First-principles data

CaFe2O4-type CaCo2O4 by r²SCAN+U shifted to the HSE06 gap → absorption threshold for vertical transitions at α = 1 μm⁻¹ 3.61 eV, theoretical onset–gap separation (E_onset − E_gap) 0.05 eV, absorption threshold for vertical transitions at α = 10 μm⁻¹ 3.98 eV, absorption coefficient at 589 nm from direct transitions 0.00 per μm, ideal solar cell efficiency η (thickness L = 0.5 μm, direct absorption) 0.8 %
rhombohedral K3La3ZrS8 (R-3m, #166) by r²SCAN+rVV10 shifted to the HSE06 gap → absorption threshold for vertical transitions at α = 1 μm⁻¹ 3.19 eV, theoretical onset–gap separation (E_onset − E_gap) 0.22 eV, absorption threshold for vertical transitions at α = 10 μm⁻¹ 3.51 eV, absorption coefficient at 589 nm from direct transitions 0.00 per μm, ideal solar cell efficiency η (thickness L = 0.5 μm, direct absorption) 3.0 %
monoclinic NpSnCl5 (P21/m, #11) by r²SCAN+rVV10 shifted to the HSE06 gap → absorption threshold for vertical transitions at α = 1 μm⁻¹ 3.16 eV, theoretical onset–gap separation (E_onset − E_gap) 0.15 eV, absorption threshold for vertical transitions at α = 10 μm⁻¹ 4.71 eV, absorption coefficient at 589 nm from direct transitions 0.00 per μm, ideal solar cell efficiency η (thickness L = 0.5 μm, direct absorption) 2.9 %
NiSbO2Cl (P21/m) by r²SCAN+U+rVV10 shifted to the HSE06 gap → absorption threshold for vertical transitions at α = 1 μm⁻¹ 3.53 eV, theoretical onset–gap separation (E_onset − E_gap) 0.29 eV, absorption threshold for vertical transitions at α = 10 μm⁻¹ 4.78 eV, absorption coefficient at 589 nm from direct transitions 0.00 per μm, ideal solar cell efficiency η (thickness L = 0.5 μm, direct absorption) 1.2 %
monoclinic RbSr2NpO6 (P21/c, #14) by r²SCAN shifted to the HSE06 gap + SOC → absorption threshold for vertical transitions at α = 1 μm⁻¹ 2.93 eV, theoretical onset–gap separation (E_onset − E_gap) 0.09 eV, absorption threshold for vertical transitions at α = 10 μm⁻¹ 4.59 eV, absorption coefficient at 589 nm from direct transitions 0.00 per μm, ideal solar cell efficiency η (thickness L = 0.5 μm, direct absorption) 4.6 %
monoclinic Fr2Li2P2S6 (C2/m, #12) by r²SCAN+rVV10 shifted to the HSE06 gap → absorption threshold for vertical transitions at α = 1 μm⁻¹ 3.94 eV, theoretical onset–gap separation (E_onset − E_gap) 0.25 eV, absorption threshold for vertical transitions at α = 10 μm⁻¹ 4.67 eV, absorption coefficient at 589 nm from direct transitions 0.00 per μm, ideal solar cell efficiency η (thickness L = 0.5 μm, direct absorption) 0.1 %
tetragonal InClF2 (P42/mnm, #136) by r²SCAN shifted to the HSE06 gap → absorption threshold for vertical transitions at α = 1 μm⁻¹ 4.81 eV, theoretical onset–gap separation (E_onset − E_gap) 0.52 eV, absorption threshold for vertical transitions at α = 10 μm⁻¹ 6.39 eV, absorption coefficient at 589 nm from direct transitions 0.00 per μm, ideal solar cell efficiency η (thickness L = 0.5 μm, direct absorption) 0.0 %
RaPtO3 (P63mc) by r²SCAN shifted to the HSE06 gap → absorption threshold for vertical transitions at α = 1 μm⁻¹ 4.13 eV, theoretical onset–gap separation (E_onset − E_gap) 0.45 eV, absorption threshold for vertical transitions at α = 10 μm⁻¹ 4.56 eV, absorption coefficient at 589 nm from direct transitions 0.00 per μm, ideal solar cell efficiency η (thickness L = 0.5 μm, direct absorption) 0.0 %
monoclinic AcCrO4Cl (C2/m, #12) by r²SCAN shifted to the HSE06 gap → absorption threshold for vertical transitions at α = 1 μm⁻¹ 3.54 eV, theoretical onset–gap separation (E_onset − E_gap) 0.48 eV, absorption threshold for vertical transitions at α = 10 μm⁻¹ 3.76 eV, absorption coefficient at 589 nm from direct transitions 0.00 per μm, ideal solar cell efficiency η (thickness L = 0.5 μm, direct absorption) 1.4 %
triclinic C18H24N10O12Zn (P-1, #2) by r²SCAN+rVV10 shifted to the HSE06 gap → absorption threshold for vertical transitions at α = 1 μm⁻¹ 4.01 eV, theoretical onset–gap separation (E_onset − E_gap) 0.11 eV, absorption threshold for vertical transitions at α = 10 μm⁻¹ 4.27 eV, absorption coefficient at 589 nm from direct transitions 0.00 per μm, ideal solar cell efficiency η (thickness L = 0.5 μm, direct absorption) 0.0 %
rhombohedral Na3PbIn3Br8 (R-3m, #166) by r²SCAN+rVV10 shifted to the HSE06 gap → absorption threshold for vertical transitions at α = 1 μm⁻¹ 3.69 eV, theoretical onset–gap separation (E_onset − E_gap) 0.79 eV, absorption threshold for vertical transitions at α = 10 μm⁻¹ 3.83 eV, absorption coefficient at 589 nm from direct transitions 0.00 per μm, ideal solar cell efficiency η (thickness L = 0.5 μm, direct absorption) 0.5 %
monoclinic C12H14CoLiN10O2 (C2/c, #15) by r²SCAN+rVV10 shifted to the HSE06 gap → absorption threshold for vertical transitions at α = 1 μm⁻¹ 6.22 eV, theoretical onset–gap separation (E_onset − E_gap) 0.14 eV, absorption threshold for vertical transitions at α = 10 μm⁻¹ 6.69 eV, absorption coefficient at 589 nm from direct transitions 0.00 per μm, ideal solar cell efficiency η (thickness L = 0.5 μm, direct absorption) 0.0 %
monoclinic FeAsO2Cl (P21/m, #11) by r²SCAN+U shifted to the HSE06 gap → absorption threshold for vertical transitions at α = 1 μm⁻¹ 3.75 eV, theoretical onset–gap separation (E_onset − E_gap) 0.23 eV, absorption threshold for vertical transitions at α = 10 μm⁻¹ 5.12 eV, absorption coefficient at 589 nm from direct transitions 0.00 per μm, ideal solar cell efficiency η (thickness L = 0.5 μm, direct absorption) 0.5 %
Mn11Ta4O21 (P-3c1) by r²SCAN+U shifted to the HSE06 gap → absorption threshold for vertical transitions at α = 1 μm⁻¹ 4.17 eV, theoretical onset–gap separation (E_onset − E_gap) 0.39 eV, absorption threshold for vertical transitions at α = 10 μm⁻¹ 4.55 eV, absorption coefficient at 589 nm from direct transitions 0.00 per μm, ideal solar cell efficiency η (thickness L = 0.5 μm, direct absorption) 0.0 %
monoclinic RbLiFe2Br8 (C2/m, #12) by r²SCAN+U+rVV10 shifted to the HSE06 gap → absorption threshold for vertical transitions at α = 1 μm⁻¹ 2.95 eV, theoretical onset–gap separation (E_onset − E_gap) 0.09 eV, absorption threshold for vertical transitions at α = 10 μm⁻¹ 3.21 eV, absorption coefficient at 589 nm from direct transitions 0.00 per μm, ideal solar cell efficiency η (thickness L = 0.5 μm, direct absorption) 5.0 %
Cs2Se (Pnma) by r²SCAN+rVV10 shifted to the HSE06 gap → absorption threshold for vertical transitions at α = 1 μm⁻¹ 3.28 eV, theoretical onset–gap separation (E_onset − E_gap) 0.37 eV, absorption threshold for vertical transitions at α = 10 μm⁻¹ 3.83 eV, absorption coefficient at 589 nm from direct transitions 0.00 per μm, ideal solar cell efficiency η (thickness L = 0.5 μm, direct absorption) 2.5 %